Simulation summary

| formula | space group | functional | remark | formation energy [eV/atom] |
|---|---|---|---|---|
| Au3SiTe4 | I-42m | PBEsol+D3(BJ) | doubtful: it includes the strain energy of another functional's geometry | 0.15 |